Calculated properties

* In2Ga6As2Bi5Sb in Fmm2: r2SCAN density of states N(E) averaged over approximately E_F ± 0.4 eV 0.094 states/eV per atom, enthalpy of mixing ΔH_mix from the Pmm2 end members InGa3AsSb3 and InGa3AsBi3 2.338 meV atom⁻¹